DFT results

crystal; system; functional; remark; isotropic part of the ¹⁷O hyperfine tensor [MHz]; anisotropic ¹⁷O hyperfine coupling constant b (A∥ = a + 2b) [MHz]; ¹⁷O NQCC [MHz]; site spin magnetisation (Voronoi-cell integration) [electrons]
monoclinic hafnium oxide; (Ti_Hf–Mg_Hf) defect complex, charge -1, spin 1/2, about C1 symmetry, nucleus: O with 3 Hf at 2.03 to 2.16 Å, 2.9 Å from the atom with the most spin; PBEsol on HSE06 geometries; this charge is never the stable one; -2.63; -6.89; -0.88; 0.043